First-principles data

Compound; Symmetry; System; Method; Remark; Result
MoNb2O8(100) slab; Cmcm; -; HSE06, as a correction to r2SCAN+rVV10; "about 1.0 eV less on a face of like energy; a learned potential puts a cut that couldn't be used 0.06 J/m² lower; the crystal distorts in a learned potential"; "ionisation energy by HSE06 8.78 eV; electron affinity by HSE06 at the most stable face 6.44 eV"
TcZnO3F3(001) slab; P21; -; HSE06, as a correction to r2SCAN+rVV10; about 0.9 eV more on a face of like energy; "ionisation energy by HSE06 9.72 eV; electron affinity by HSE06 at the most stable face 5.89 eV"
Ga2Cu2Ca2Ba2O6SeS(001) slab; Pmma; -; HSE06, as a correction to r2SCAN+rVV10; -; "ionisation energy by HSE06 2.09 eV; electron affinity by HSE06 at the most stable face -0.12 eV"
CdSHCl(10-10) slab; P63mc; -; HSE06, as a correction to r2SCAN+rVV10; -; "ionisation energy by HSE06 6.72 eV; electron affinity by HSE06 at the most stable face 3.05 eV"
Ti4GaGe2SbO16(001) slab; Pmma; -; HSE06, as a correction to r2SCAN+rVV10; -; "ionisation energy by HSE06 8.77 eV; electron affinity by HSE06 at the most stable face 5.82 eV"
AlCuTe2(001) slab; P-4m2; -; HSE06, as a correction to r2SCAN+rVV10; -; "ionisation energy by HSE06 4.97 eV; electron affinity by HSE06 at the most stable face 3.30 eV"
GaO2H2F(201) slab; C2; against: InP; HSE06, as a correction to r2SCAN+rVV10; a learned potential puts a cut that couldn't be used 0.16 J/m² lower; "ionisation energy by HSE06 9.36 eV; electron affinity by HSE06 3.47 eV"
LaScB2O6(001) slab; P21; against: SiC; HSE06, as a correction to r2SCAN; about 0.7 eV more on a face of like energy; "ionisation energy by HSE06 7.60 eV; electron affinity by HSE06 1.29 eV"
KInS2; C2/c; (110) surface, against: water; HSE06, as a correction to r2SCAN+rVV10; a learned potential puts a cut that couldn't be used 0.09 J/m² lower; "ionisation energy by HSE06 6.22 eV; electron affinity by HSE06 2.90 eV"
Bi15YO24(011) slab; Pm; -; HSE06, as a correction to r2SCAN+rVV10; "from the mean of two faces 0.5 eV apart; a learned potential puts a cut that couldn't be used 0.16 J/m² lower; the crystal distorts in a learned potential"; "ionisation energy by HSE06 6.34 eV; electron affinity by HSE06 at the most stable face 3.90 eV"
CrCuO4(101) slab; P21/c; -; HSE06, as a correction to r2SCAN+rVV10; about 0.4 eV more on a face of like energy; "ionisation energy by HSE06 8.11 eV; electron affinity by HSE06 at the most stable face 5.21 eV"
Hf2ThO6(201) slab; Pnma; against: GaN; HSE06, as a correction to r2SCAN; about 0.7 eV more on a face of like energy; "ionisation energy by HSE06 7.10 eV; electron affinity by HSE06 0.62 eV"